hydroxylated (001) face of monoclinic-phase HfO$_2$ bearing 7.6 bridging OH groups per square nanometer, surface Hf atom (bonded to 6 O; 1.6 Å below the adsorbate-free surface's top heavy atom) beside the adsorbed product of the step O-H* + (O)2Hf(NMe2)2* → (O)3Hf(NMe2)* + HNMe2 (earlier: Hf(NMe2)4 binds at O-H and loses NMe2 as HNMe2, then the grafted group loses NMe2 as HNMe2 to another O-H), θ = 0.95 nm⁻² by r²SCAN+rVV10 (remark: the product may have lower forms) => shortest Hf–O bond 1.99 Å, longest Hf–O bond length 2.21 Å